Simulation summary

| formula | space group | theory | volume [Å³/atom] |
|---|---|---|---|
| ZrW3S4Se4 | P-6m2, #187 | optB88-vdW | 20.8 |